PET-OMat-S (machine-learned potential) predicts that the La2InGa (110) surface [Fm-3m] (13.5 Å thin film) has a γ_surf of 0.73 J m-2. HSE06 hybrid DFT predicts that the (0001) surface of Mg3Zr4 [P63/m] (7.5 Å film) has a calculated Eg of 0.00 eV. DFT-LDA gives YRhAu2 [I4/mmm] a volume of 17.2 Å³/atom. r2SCAN meta-GGA predicts that CoAu5In4 [Cm] has a lowest Γ-point phonon frequency excluding acoustic modes (imaginary reported as negative) of 16.54 cm^-1. LDA+U gives the strontium pyrovanadate (110) surface [C2/m] (5.9 Å thin film) (remark: doubtful: it includes the strain energy of another functional's geometry) a γ_surf of 0.76 J m-2. r2SCAN meta-GGA predicts that a Sc-on-Ta substitution (Sc(Ta)) (site 2 of 2) in Ta4VMoC4 [P-1] (1 out of 12) has a density of states N(E) averaged over approximately EF ± 0.4 eV of 0.483 states/eV per atom. optB88-vdW predicts that a Nb-on-Al substitution (Nb(Al)) in A15 Mo3Al [Pm-3n] (1 out of 8) has a density of states N(E) averaged over approximately EF ± 0.4 eV of 0.514 states/eV per atom. r2SCAN meta-GGA gives the (11-20) surface of SnGe8C [R3m] (7.9 Å film) a mean nearest-neighbour distance of 2.326 Å, a film thickness measured between the outermost atomic centers of 7.530 Å and a minimum atomic pair distance r_min of 1.887 Å. rVV10 predicts that Zn substituting for Al in NiCuAl2 [Fm-3m] (1 in 16) has a density of states N(E) averaged over approximately EF ± 0.4 eV of 0.250 states/eV per atom. DFT (PBEsol) gives Ni7GaAs2 [I4/mmm] a c33 of 231.3 GPa, a c44 of 99.98 GPa, a Poisson's ratio (Voigt–Reuss–Hill average) of 0.341, a longitudinal acoustic velocity (polycrystalline average) of 5.667 km/s, a transverse elastic wave velocity in the polycrystal of 2.787 km/s and a Debye temperature from elastic constants of 404.8 K. r²SCAN0 gives the neutral O self-interstitial (O(i)) in Ba2SrV2O8 [R-3m] (calculated in a cell of 26 atoms) a calculated energy gap between occupied and unoccupied states of 3.251 eV, a cell spin magnetic moment of 2 μB and a largest local spin magnetic moment μ_spin of 1.293 μB. DFT (PBEsol) predicts that the yttrium scandate (10-11) surface [R-3] (4.5 Å thin film) has an E_vac − E_VBM of 3.95 eV.